Calculated properties

## LaRh2Zn3 (P6/mmm)
r²SCAN results
remark: without LO-TO splitting
highest Γ-point phonon frequency: 240 cm-1

## Si2CGe (P63mc), -1.5% biaxial strain in the (0001) plane
r²SCAN results
volume per atom: 14.9 Å³ per atom

## TiPd4 (#87)
PBEsol results
volume per atom: 14.6 Å³ per atom

## VGaRu2 (#123)
PBEsol results
remark: without LO-TO splitting
highest Γ-point phonon frequency: 275 cm-1

## CsH2N (Cm), +2% biaxial strain in the (100) plane
DD-PBE0 results
calculated bandgap: 4.92 eV

## InPS3Se (#1), uniaxial [001] strain of +3%
GW (G₀W₀@HSE06) results
calculated bandgap: 3.73 eV

## Ti2BiAs3 (Fmm2)
HISS results
volume per atom: 18.2 Å³ per atom

## ordered Ga0.75Al0.25P (#25)
PET-OMat-S (machine-learned potential) results
volume per atom: 20.9 Å³ per atom

## Lu3Cu2AgO6 (#12)
r²SCAN results
volume per atom: 14.9 Å³ per atom

## ScZr2MgN (P4/mmm), +0.8% biaxial strain in the (001) plane
PBEsol results
N(E) within ~0.2 eV of E_F: 0.484 states/eV per atom
energy relative to the unstrained structure: 2.062 meV per atom
mean in-plane stress (negative in compression): 2.237 GPa

## GeS2 (I-42d), +1.2% uniaxial strain along [110]
r²SCAN results
calculated E_g (direct): 3.170 eV

## Ag4CaSb2 (#166)
PET-OMAD-S (machine-learned potential) results
C44: 13.10 GPa
Poisson's ratio (Hill): 0.377
aggregate compressional wave velocity V_P: 3.231 km s⁻¹
aggregate shear-wave velocity V_S: 1.436 km s⁻¹
elastic-constant Debye temperature T_D: 174.2 K

## SrLuZn2Si2 (P-3m1)
MACE-MPA-0 (machine-learned potential) results
remark: without LO-TO splitting
highest Γ-point phonon frequency: 298 cm-1

## Ag2BiAsO6 (#5), uniaxial [100] strain of +1.2%
r²SCAN+SOC results
calculated bandgap: 0.00 eV

## alpha-GeTe, sheared by +1.8% between the [11-20] and [1-100] axes
PET-OMAD-S (machine-learned potential) results
average κ_L at room temperature: 5.623 W m-1 K-1
κ_L perpendicular to c at room temperature: 5.794 W m-1 K-1
phonon thermal conductivity along the c-axis at room temperature: 5.282 W m-1 K-1
direction-averaged lattice contribution to the thermal conductivity at room temperature with every element isotopically pure: 5.763 W m-1 K-1
expt.: GeTe (rhombohedral, R3m): thermal conductivity = 3.37 W/(m K) (polycrystal, 7.8e+20 carriers per cm³, 298 K, lattice part), thermal conductivity = 8 W/(m K) (300 K, total, p-type with high carrier concentration); unstrained GeTe (R3m): thermal conductivity = 7 W/(m K) (300 K)

## Lu2Zn2AsSbO2 (#99)
r²SCAN results
remark: doubtful
m_h* (harmonic average over directions): 0.308 mₑ